| formula | symmetry | system | method | calculated band-gap energy [eV] |
|---|---|---|---|---|
| Cd2Sn2PSb3 | C2 | - | HISS | 0.7 |
| Mg5SeTe4 | I-4m2 | -1% biaxial strain in the (001) plane | SCAN | 2.8 |